PBEsol on HSE06 bands+SOC predicts that AlAsInP in Pmm2 has an electron mobility at 300 K (mean over directions) of 409.2 cm²/(V s), an electron mobility at 300 K (in the strained plane, on average) of 441.1 cm²/(V s), an electron mobility at 300 K (normal to the strained plane) of 345.6 cm²/(V s), a hole mobility at 300 K (mean over directions) of 287.4 cm²/(V s), a hole mobility at 300 K (in the strained plane, on average) of 399.9 cm²/(V s) and a hole mobility at 300 K (normal to the strained plane) of 62.38 cm²/(V s). r2SCAN+D3(BJ) gives Br₃H₃S₃TiZr₂ in Cm a calculated band gap of 1.61 eV. PBEsol predicts that L12 Co₃Cr in Pm3̄m has a volume of 10.2 Å³/atom. r2SCAN gives Ca3SrO4 in Cmmm a hole mass (harmonic mean over directions) of 0.887 m_e.